Simulation summary

With SevenNet-l3i5 (machine-learned potential), we obtain for Hf2SiGeO8 (I-4m2, no. 119) an alloy formation enthalpy from the I41/amd parent compounds HfSiO4 and HfGeO4 of 4.717 meV/atom.